DFT results

Task: estimate the r2SCAN meta-GGA result for the point defect V_Ag^{0} (8-fold site) in monoclinic Ag2Te (24-atom host supercell).
Answer: mean outward relaxation of the nearest neighbours around the defect -0.026 Å and largest displacement of a host atom 0.150 Å

Q: What does SevenNet-0 (machine-learned potential) give for Al2 N1 P1 (P3m1, no. 156)?
A: The elastic stiffness constant C44 is 40.37 GPa, the VRH Poisson's ratio is 0.329, the empirical-model Hv is 5.257 GPa, the speed of sound (longitudinal, polycrystalline) is 7.037 km/s, the polycrystalline transverse sound velocity is 3.554 km/s and the Debye temperature ΘD from the average sound velocity is 482.1 K.

Q: What does r²SCAN+D3(BJ) give for P substituting for O in Bi2O2S (I4/mmm) (1 in 10) (remark: doubtful: the moment doesn't fit the electron count, so bands are partly filled on this k-mesh)?
A: The total magnetic moment per cell is 0.814 μB and the highest spin magnetic moment among all atomic sites is 0.145 μB.

Q: What does GGA-PBE give for Mo1 N2 Nb1 (P3m1, no. 156)?
A: The N(E) within ~0.4 eV of EF is 0.336 states/eV per atom.

Q: What does GGA-PBEsol give for the point defect V_Ru^{0} in face-centered cubic Ru (27-atom host supercell)?
A: The N(E) within ~0.4 eV of EF is 1.053 states/eV per atom.

Task: estimate the GGA-PBE result for a neutral Al vacancy (site 3 of 5) in WMoAl10 (P312) (36-atom cell, from the pure elements) (remark: doubtful: it includes the strain energy of another functional's geometry).
Answer: formation energy 1.90 eV

Task: estimate the GGA-PBE result for a (11-20)-oriented Mo1 N2 V1 surface (P-6m2, no. 187) (t_film = 7.1 Å).
Answer: workfunction 4.33 eV

Task: estimate the rev-vdW-DF2 result for the point defect V_Te^{0} (site 6 of 8) in Bi1 Ge2 Sb3 Te8 (Pm, no. 6) (28-atom supercell, referenced to the pure elements).
Answer: formation energy 1.50 eV

Task: estimate the PET-OMat-S (machine-learned potential) result for the point defect As_P in In1 P2 S7 Tl1 (C2, no. 5) (sublattice concentration 1/6).
Answer: ΔE_sub 1.10 eV

Task: estimate the GGA-PBE result for the point defect Si_Ti^{0} (site 1 of 2) in Si8 Ti3 Zr1 (C222, no. 21) (24-atom host supercell).
Answer: N(E) within ~0.4 eV of EF 0.393 states/eV per atom

Q: What does rSCAN give for Au2 P3 (C2/m, no. 12)?
A: The calculated E_LUMO − E_HOMO is 0.000 eV.

Task: estimate the PW91 result for Hg substituting for Au in Li2AuCd (Fm-3m) (25% Hg) (remark: doubtful).
Answer: N(E) within ~0.4 eV of EF 0.332 states/eV per atom

Q: What does r²SCAN+D3(BJ)-ATM give for a (11-20)-oriented Br1 O3 Rb1 surface (R3m, no. 160) (t_film = 9.2 Å)?
A: The calculated band-gap energy is 4.67 eV.

Q: What does GGA-PBE give for Zn substituting for Cu in Mg2AgCuSb2 (R3m) (1 in 4)?
A: The lattice parameter a is 4.566 Å, the lattice parameter c is 22.35 Å, the average of the 8 shortest interatomic distances from the doping site is 2.838 Å and the volume change per atom is 1.903 %.

Task: estimate the DFT-LDA result for a (11-20)-oriented As3 In5 P2 surface (R3m, no. 160) (t_film = 8.5 Å).
Answer: EA 4.12 eV

Q: What does r²SCAN+SOC give for N substituting for C in TaNbC (C2/m) (under +1.5% of biaxial strain in the (11-20) plane, 1 in 8) (remark: doubtful: it includes the strain energy of another functional's geometry)?
A: The ΔE_sub is -0.92 eV.